{"compound": "the reaction CCCC* → CCC* + C* on Ru(10-15)", "method": "optB88-vdW//rev-vdW-DF2", "remark": "the same calculation in rev-vdW-DF2 missed its lab check", "forward activation barrier from the adsorbed reactant [eV]": 1.08}
{"compound": "cleavage of oxygen from surface-bound MoO2Br2, with MoOBr2 and O both staying adsorbed, on tetragonal MoSi2(112) terminated by silicon", "method": "optB88-vdW//rev-vdW-DF2", "remark": "the same calculation in rev-vdW-DF2 missed its lab check", "forward activation barrier from the adsorbed reactant [eV]": 0.36, "TS energy vs. gas-phase reactant [eV]": -2.74}
{"compound": "reaction Al(N(CH3)2)2* → Al(N(CH3)2)* + N(CH3)2* on Al-terminated γ-TiAl(110)", "method": "r²SCAN+rVV10//rev-vdW-DF2", "remark": "the same calculation in rev-vdW-DF2 missed its lab check; the slab's lower magnetic state isn't used", "forward activation barrier from the adsorbed reactant [eV]": 1.26}
{"compound": "the reaction Rh(EtCp)(cod)* → Rh(cyclo[CCH2CH2CHCHCH2CH2CH])(EtCp)* + H* on Rh(211)", "system": "cod: 1,5-cyclooctadiene", "method": "optB88-vdW//rev-vdW-DF2", "remark": "the same calculation in rev-vdW-DF2 missed its lab check", "forward activation barrier from the adsorbed reactant [eV]": 0.55, "TS energy vs. gas-phase reactant [eV]": -2.61}
{"compound": "elementary step Zn(C2H5)2F* + * → Zn(C2H5)F* + C2H5* on Mo(110)", "method": "RPBE//rev-vdW-DF2", "remark": "a bond is so stretched that an adsorbate may be little more than its pieces; only an estimate, as no saddle converged", "forward activation barrier from the adsorbed reactant [eV]": 0.12}
{"compound": "HCN* ⟶ CH* + N* at the Si-terminated (011) facet of RhSi (MnP structure type, lattice constants b < a < c)", "method": "rev-vdW-DF2", "remark": "this method missed its lab check", "forward activation barrier from the adsorbed reactant [eV]": 2.28, "TS energy vs. gas-phase reactant [eV]": 1.23}
{"compound": "surface reaction Ta(NH2)Cl(a) → Ta(NH2)(a) + Cl(a) on the N termination of ε-TaN(10-11)", "method": "optB88-vdW//rev-vdW-DF2", "remark": "the same calculation in rev-vdW-DF2 missed its lab check", "forward activation barrier from the adsorbed reactant [eV]": 0.62}
{"compound": "surface decomposition of CNH* to CN* + H* on the Al termination of θ-CuAl2(001)", "method": "rev-vdW-DF2", "remark": "this method missed its lab check; the surface itself rearranges", "forward activation barrier from the adsorbed reactant [eV]": 1.01}
{"compound": "the reaction Al(CH2CHCH2)I* → AlI* + CH2CHCH2* on Al/Co-terminated CoAl(110)", "method": "optB88-vdW//rev-vdW-DF2", "remark": "the same calculation in rev-vdW-DF2 missed its lab check; an earlier saddle may be higher", "forward activation barrier from the adsorbed reactant [eV]": 0.24}
{"compound": "SiH3* → SiH2* + H* on the Si-terminated Mo5Si3(110) surface", "method": "RPBE//rev-vdW-DF2", "forward activation barrier from the adsorbed reactant [eV]": 0.56}
{"compound": "formation of surface-bound Al(Me-amd) and CH3CH(CH2)CH3 species from adsorbed Al(CH3CH(CH2)CH3)(Me-amd) on the Al/Sc-terminated Al3Sc(111) facet", "system": "Me-amd: N,N'-dimethylacetamidinate", "method": "optB88-vdW//rev-vdW-DF2", "remark": "the same calculation in rev-vdW-DF2 missed its lab check", "forward activation barrier from the adsorbed reactant [eV]": 1.26}
{"compound": "reaction Ir(CH2CHCHCH2)(Cp)* → Ir(Cp)* + CH2CHCHCH2* on Ir(211)", "method": "RPBE//rev-vdW-DF2", "forward activation barrier from the adsorbed reactant [eV]": 0.14, "TS energy vs. gas-phase reactant [eV]": -1.70}
{"compound": "decomposition of adsorbed Al(Me-amd)Cl to adsorbed Al(Me-amd) and adsorbed Cl on RhAl(110) terminated by both Al and Rh", "system": "Me-amd: N,N'-dimethylacetamidinate", "method": "RPBE//rev-vdW-DF2", "forward activation barrier from the adsorbed reactant [eV]": 0.08}
{"compound": "elementary step CHCC* + * → CH* + C2* on W(110)", "method": "optB88-vdW//rev-vdW-DF2", "remark": "the same calculation in rev-vdW-DF2 missed its lab check", "forward activation barrier from the adsorbed reactant [eV]": 0.33}
{"compound": "MoOI* → MoI* + O* on the Si-terminated Mo3Si(110) surface", "method": "RPBE//rev-vdW-DF2", "forward activation barrier from the adsorbed reactant [eV]": 0.86}
{"compound": "the reaction AlH2(CH3)* → AlH(CH3)* + H* on Al-terminated RuAl(100)", "method": "r²SCAN+rVV10//rev-vdW-DF2", "remark": "the same calculation in rev-vdW-DF2 missed its lab check; the saddle has no imaginary mode on a rigid slab", "forward activation barrier from the adsorbed reactant [eV]": 1.35, "TS energy vs. gas-phase reactant [eV]": -1.32}
{"compound": "surface reaction N(CH3)2_ad → CH3NCH2_ad + H_ad on Si-precovered, Si-terminated C54-TiSi2(111) (8.8 Si_ad nm⁻²)", "system": "supercell area of 1.36 nm²", "method": "optB88-vdW//rev-vdW-DF2", "remark": "the same calculation in rev-vdW-DF2 missed its lab check on clean surfaces' barriers", "forward activation barrier from the adsorbed reactant [eV]": 1.42, "reverse reaction barrier with respect to separately adsorbed products [eV]": 0.99, "change in transition-state energy from the clean surface, with both energies relative to the gas [eV]": 0.23}
{"compound": "decomposition of chemisorbed or physisorbed CH2CHC to surface-bound CHCHC and H on Ni/Si-terminated NiSi(111)", "method": "rev-vdW-DF2", "remark": "this method missed its lab check", "forward activation barrier from the adsorbed reactant [eV]": 1.05}
{"compound": "the reaction SiH2SiH2* → 2 SiH2* on Co/Si-terminated CoSi(100)", "method": "rev-vdW-DF2", "remark": "this method missed its lab check; the saddle has no imaginary mode on a rigid slab", "forward activation barrier from the adsorbed reactant [eV]": 0.64}
{"compound": "reaction Ni(CO)* → Ni* + CO* on Ni-terminated δ-Ni2Si(100) (axes b < a < c)", "method": "optB88-vdW//rev-vdW-DF2", "remark": "the same calculation in rev-vdW-DF2 missed its lab check", "forward activation barrier from the adsorbed reactant [eV]": 0.52}
{"compound": "the reaction SiBrCl2* → SiCl2* + Br* on Si-terminated tetragonal WSi2(112)", "method": "optB88-vdW//rev-vdW-DF2", "remark": "the same calculation in rev-vdW-DF2 missed its lab check; the saddle is mainly another motion than the bond's breaking", "forward activation barrier from the adsorbed reactant [eV]": 0.28}
{"compound": "CH3OH* → CH2OH* + H* on the Si-terminated NiSi2(111) surface", "method": "optB88-vdW//rev-vdW-DF2", "remark": "the same calculation in rev-vdW-DF2 missed its lab check", "forward activation barrier from the adsorbed reactant [eV]": 1.74, "TS energy vs. gas-phase reactant [eV]": 1.25}